crystal & symmetry & case & functional & result \\
\hline
tetragonal BaBe$_{2}$PAs & I4mm, tetragonal & - & r2SCAN meta-GGA & m$_{h}$* (harmonic average over directions) 0.200 mₑ \\
trigonal In$_{2}$Al$_{4}$N$_{5}$P & P3m1, trigonal & on the lattice of Ga2Al4N5P & HSE06 hybrid DFT & calculated band gap 0.00 eV \\